Simulation summary

* bare monoclinic HfO2(001), etch step *HfF + HF(g) → *HfF-F + H (on 1 O), where F is shared with Hf (HF splitting its H-F bond; once the site has reacted with 1 HF), 1.06 nm² cell: r2SCAN+rVV10 (remark: the surface is metastable, as it has a lower form) zero-point correction to the adsorption energy before reaction 0.07 eV, zero-point correction to the reaction energy (from the separated reactants to the product) 0.12 eV